Computed values

Formula  Symmetry  Case  Functional  Remark  ΔH_f [eV per atom]
Ta5Fe  C2/m  -  PET-OMat-S (machine-learned potential)  -  0.0
Ba2In2O5  P4/mmm  -  BLYP  doubtful: it includes the strain energy of another functional's geometry  -2.1
ScCuGe  P-62m  -  PET-OMAD-S (machine-learned potential)  -  -0.7
Y2Ni2Te  P-6m2  -  DFT (PBEsol)  -  -0.8
Cs2UI4Br2  I4/mmm  -  HSE06 hybrid DFT  doubtful: it includes the strain energy of another functional's geometry  -1.7
TlTaF6  Fm-3m  -  HSE06 hybrid DFT  -  -3.1
Hf2ZrSn2S10  Cm  sheet, 1 layer  r2SCAN+rVV10  -  -1.3
Ir4Rh6Ni3Pt  P1  -  PET-OMat-S (machine-learned potential)  -  0.0
Li2CdLa3Pd3  Amm2  -  PET-OMAD-S (machine-learned potential)  -  -0.6
HfZr4PtS12  C2/m  -  PET-OMat-S+D3(BJ) (machine-learned potential)  -  -1.4
Au4Al3  I4/mmm  -  r2SCAN+SOC  -  -0.4
Ni2Pt2TiSi3  P2  -  SOGGA  doubtful: it includes the strain energy of another functional's geometry  -0.6